Simulation summary

unsupported 8-cation-layer HfO2 (011) slab cleaved from the monoclinic P21/c phase, at +3% biaxial strain, bare; r2SCAN+rVV10 (remark: not checked against measurements; the k-mesh can miss a band edge); mean IE of the two faces 6.35 eV; depth of the conduction band minimum below the vacuum level, averaged over both faces 1.92 eV; theoretical band-gap energy (counting any surface states) 4.4 eV
unsupported 6-cation-layer ZrO2 (010) slab cleaved from the monoclinic P21/c phase, bare; one-shot HSE06 on r2SCAN+rVV10 orbitals and geometries (remark: not checked against measurements; the k-mesh can miss a band edge); mean IE of the two faces 8.91 eV; depth of the conduction band minimum below the vacuum level, averaged over both faces 3.69 eV; theoretical band-gap energy (counting any surface states) 5.2 eV